DFT results

Compound & Space group & Functional & Density of states within about 0.2 eV of the Fermi level [states/eV per atom] \\
\hline
RuSi$_2$ & I4/mcm & DFT (LDA) & 0.421 \\